DFT results

[GGA-PBEsol] RhSe2Tl (R-3m, #166): K0 = 62 GPa
[HSE] ordered Hf0.5Ti0.5Ag5 (I4/mmm, #139), ε_[001] = +1%, uniaxial: calculated VBM–CBM gap = 0.00 eV
[r²SCAN] CaCu2SSe3Si (Cm, #8): density = 4.371 g/cm3, average distance from each atom to its closest neighbor = 2.295 Å, a-axis lattice constant = 8.853 Å, unit-cell parameter b = 8.352 Å, c = 6.453 Å, angle between the a and c axes of the conventional cell = 132.3 deg
[GGA-PBEsol] AlCu4 (P213, #198), +3% (001) biaxial strain, out-of-plane dimension fixed (remark: doubtful): DOS within ~0.4 eV of EF = 0.309 states/eV per atom, energy relative to the unstrained structure = 18.60 meV/atom
[r²SCAN] ordered In0.75Al0.25Sb (R-3m, #166): enthalpy of formation = -0.02 eV atom⁻¹
[r²SCAN] Au3In3Ni3Pd (P3m1, #156), -0.8% (0001) biaxial strain: DOS within ~0.2 eV of EF = 0.487 states/eV per atom, energy relative to the unstrained structure = 1.607 meV/atom, ⟨σ∥⟩ (tension positive) = -1.829 GPa
[HLE16] ordered Ge0.75Si0.25C (P-6m2, #187), ε_[11-20] = +1%, uniaxial: me* = 0.54 m₀
[MS0] CdCl6Sn (R-3, #148): enthalpy of formation = -1.00 eV atom⁻¹
[r2SCAN+D3(BJ)-ATM] C4O2Se4 (P21/c, #14), external pressure of 3 GPa: calculated VBM–CBM gap = 2.38 eV
[GGA-PBEsol] RuTi7 (I4/mmm, #139) (remark: without LO-TO splitting): highest optical phonon frequency at Γ = 274 cm-1
[GGA-PBEsol] AgGa3AsPSe2 (P1): mean atomic volume = 22.8 Å^3/atom
[DFT-LDA] U2W (I4/mmm, #139): DOS within ~0.2 eV of EF = 2.293 states/eV per atom, average Fermi velocity = 2.207 10⁵ m/s